DFT results

Crystal & Symmetry & System & Method & Remark & Substitution energy [eV] \\
\hline
rock-salt CaSe & Fm-3m & Bi substituting for Ca, 1 in 16 & DFT-PBEsol & doubtful & 4.88 \\
ZrO2 & P42/nmc & F substituting for O, 1 in 16 & DFT-PBEsol & - & 1.52 \\
KNbF$_6$ & P4$_2$/mcm & Sn-for-Nb substitution ($\mathrm{Sn_{Nb}}$), site fraction 1/4 & DFT-PBEsol & doubtful: it includes the strain energy of another functional's geometry & 7.75 \\
ordered In$_{0.25}$Al$_{0.75}$N & P3m1 & Ti-for-In substitution ($\mathrm{Ti_{In}}$), site fraction 1/4 & DFT-PBEsol & - & -2.70 \\
ordered Hf$_{0.25}$Zr$_{0.75}$O$_2$ & Pmm2 & F-for-O substitution ($\mathrm{F_{O}}$) (site 6 of 6), site fraction 1/16 & DFT (LDA) & - & 1.54 \\
ordered W$_{0.5}$Mo$_{0.5}$SeTe & P-6m2 & vanadium-for-W substitution, site fraction 1/4 & DFT-PBE & doubtful: it includes the strain energy of another functional's geometry & -0.46 \\
MoSi3C4 & P3m1 & Sb substituting for Si (site 3 of 3), 1 in 12 & DFT (LDA) & doubtful: it includes the strain energy of another functional's geometry & 3.34 \\
ordered SnS$_{1.75}$Se$_{0.25}$ & Pm & Sb-for-Sn substitution ($\mathrm{Sb_{Sn}}$) (site 4 of 4), site fraction 1/8 & r2SCAN+D3(BJ) & - & 1.13 \\
KAlGeO4 & P31c & Ga substituting for Ge, 1 in 6 & DFT (LDA) & doubtful: it includes the strain energy of another functional's geometry & 2.55 \\
TiO$_2$ & Pnma & N-for-O substitution ($\mathrm{N_{O}}$) (2-fold site), site fraction 1/16 & DFT (r2SCAN) & doubtful: it includes the strain energy of another functional's geometry & 5.18 \\
ordered Si$_{0.5}$Ge$_{0.5}$ & P-3m1 & Sb-for-Si substitution ($\mathrm{Sb_{Si}}$), site fraction 1/18 & DFT (r2SCAN) & doubtful: it includes the strain energy of another functional's geometry & 1.00 \\
CdTe & - & As-for-Te substitution ($\mathrm{As_{Te}}$), site fraction 1/16 & MACE-MPA-0 (machine-learned potential) & - & 0.80 \\
InGa2AlP4 & P-4m2 & N substituting for P (next to 2 Al and 2 Ga), 1 in 16 & DFT-PBEsol & - & 0.26 \\
In$_3$GaAs$_3$Bi & Amm2 & Si-for-As substitution ($\mathrm{Si_{As}}$) (next to 2 Ga and 2 In), site fraction 1/12 & DFT-PBEsol & - & 0.75 \\
Li$_6$PtPb$_2$ & P-62m & Sn-for-Pb substitution ($\mathrm{Sn_{Pb}}$), site fraction 1/6 & DFT-PBE & doubtful: it includes the strain energy of another functional's geometry & -0.30 \\
ordered In$_{0.25}$Ga$_{0.75}$As & Amm2 & Sn-for-In substitution ($\mathrm{Sn_{In}}$), site fraction 1/4 & DFT-PBEsol & doubtful: it includes the strain energy of another functional's geometry & 0.69 \\
Au2Ag3Cu3 & P4mm & Cd substituting for Au (next to 4 Ag and 8 Cu), 1 in 8 & DFT-PBEsol & - & 0.25 \\
half-Heusler HfNiSn & - & Sb-for-Sn substitution ($\mathrm{Sb_{Sn}}$), site fraction 1/8 & DFT (r2SCAN) & - & -0.05 \\
ordered Sn$_{0.25}$Ge$_{0.75}$S$_{0.25}$Se$_{0.75}$ & Pm & Ga-for-Ge substitution ($\mathrm{Ga_{Ge}}$) (next to 1 S and 2 Se), site fraction 1/12 & rVV10 & doubtful & 0.27 \\
MoSSe & Cm & I-for-S substitution ($\mathrm{I_{S}}$) (site 4 of 4), site fraction 1/8 & rev-vdW-DF2 & doubtful: it includes the strain energy of another functional's geometry & 2.01 \\
ordered Sc$_{0.5}$In$_{0.5}$N & P4/mmm & C-for-N substitution ($\mathrm{C_{N}}$) (next to 2 In and 4 Sc), site fraction 1/16 & DFT (LDA) & doubtful: it includes the strain energy of another functional's geometry & 4.47 \\
Au & - & substitutional Zn ($\mathrm{Zn_{Au}}$), site fraction 1/27 & DFT-PBEsol & doubtful & -0.40 \\
PtMg$_2$ & Fm-3m & Zn-for-Mg substitution ($\mathrm{Zn_{Mg}}$), site fraction 1/16 & PET-OMAD-S (machine-learned potential) & - & 0.36 \\
trigonal Te & P3$_1$21 & substitutional I ($\mathrm{I_{Te}}$), site fraction 1/27 & DFT (LDA) & doubtful: it includes the strain energy of another functional's geometry & -0.15 \\
HfZrCN & R3m & Mo-for-Hf substitution ($\mathrm{Mo_{Hf}}$), site fraction 1/7 & vdW-DF-cx & doubtful: it includes the strain energy of another functional's geometry & 2.53 \\
SnGe9 & Cm & P substituting for Ge (site 8 of 9), 1 in 27 & DFT-PBE & doubtful: it includes the strain energy of another functional's geometry & 0.50 \\
W2MoCrN4 & Cm & C substituting for N (next to 3 Cr and 3 W), 1 in 12 & PET-OMat-S (machine-learned potential) & - & 0.33 \\
ordered W$_{0.5}$Mo$_{0.5}$STe & P3m1 & In-for-W substitution ($\mathrm{In_{W}}$), site fraction 1/4 & optB88-vdW & doubtful: it includes the strain energy of another functional's geometry & 3.25 \\
O3-type NaCrS$_2$ & R-3m & Br-for-S substitution ($\mathrm{Br_{S}}$), site fraction 1/14 & r2SCAN+rVV10 & doubtful: it includes the strain energy of another functional's geometry & 0.81 \\
TlAlPAs & R3m & Sn substituting for Tl (next to 1 As and 3 P), 1 in 8 & MACE-MPA-0 (machine-learned potential) & - & -0.45 \\
ordered In$_{0.4}$Ga$_{0.2}$Al$_{0.4}$N & R3m & C-for-N substitution ($\mathrm{C_{N}}$) (next to 3 Ga and 1 In), site fraction 1/15 & DFT (LDA) & doubtful: it includes the strain energy of another functional's geometry & 4.06 \\
SnSSe & P3m1 & Al-for-Sn substitution ($\mathrm{Al_{Sn}}$) (next to 6 S), site fraction 1/8 & r2SCAN+rVV10 & - & -0.49 \\